Calculated properties

Compound & Symmetry & Case & Method & Remark & Result \\
\hline
GeSi$_2$N$_4$ & Cc & neutral Vac$_\text{N}$ (site 3 of 4), 28-atom cell & PBE & - & net spin magnetization integrated over the cell 0.999 μ_B; largest atomic spin magnetic moment 0.136 μ_B \\
Y$_4$S$_5$O & P2$_1$2$_1$2 & - & PBEsol & - & bulk elastic modulus 74 GPa \\
VAlO3 & R-3 & - & vdW-DF2 & - & net spin moment 0.40 Bohr magnetons per atom \\
cubic ScN(001) surface & - & 18.1 Å film & LDA (VWN) & doubtful: it includes the strain energy of another functional's geometry & γ$_{surf}$ 1.55 J m⁻² \\
Y$_3$Sc$_4$N$_7$ & C2/m & - & PBE & doubtful: it includes the strain energy of another functional's geometry & E$_{form}$ -1.79 eV atom⁻¹ \\
NiCu$_6$(100) surface & C2/m & 4.2 Å film & PET-OMat-S (machine-learned potential) & - & γ$_{surf}$ 1.65 J m⁻² \\
KNbO$_3$ & Pm & Hf$_\text{Nb}$, under +2.25% of biaxial strain in the (001) plane, 1 in 6 & PBE & doubtful: the moment doesn't fit the electron count, so bands are partly filled on this k-mesh & net spin magnetization integrated over the cell 0.552 μ_B; largest atomic spin magnetic moment 0.039 μ_B \\
Hf$_2$RuNi(110) surface & P4/mmm & 8.9 Å film & WC & - & electronic DOS in a window of about ±0.2 eV centered on the Fermi energy 0.805 states/eV per atom \\
SrSi2 & P-3m1 & (11-20) surface, 7.9 Å film & PBE & doubtful & electronic DOS in a window of about ±0.2 eV centered on the Fermi energy 0.335 states/eV per atom \\
ZnCr$_2$O$_2$Se$_2$ & Cm & - & HSE06 & - & calculated widest band gap in the vicinity of the Fermi level 1.446 eV; calculated ε(lowest unoccupied) − ε(highest occupied) 1.446 eV; largest atomic spin magnetic moment 2.648 μ_B \\
ordered Cd$_{0.75}$Zn$_{0.25}$S$_{0.5}$Se$_{0.5}$ & P3m1 & neutral Vac$_\text{Se}$ (next to 4 Cd), 32-atom cell & r2SCAN & - & mean outward relaxation of the nearest neighbours around the defect -0.248 Å; largest atomic shift in the host crystal 0.583 Å \\
Ga2NAs & P3m1 & C substituting for N (site 2 of 2), 1 in 8 & LDA & - & calculated ε(lowest unoccupied) − ε(highest occupied) 0.000 eV \\